- hafnium tantalum silicide (HfTa5Si4) (space group #83): DFT (r2SCAN) calculated electronic band gap 0.0 eV
- C6H2B2Cl2O4 (space group #2), at 1 gigapascals: DFT-LDA calculated electronic band gap 3.1 eV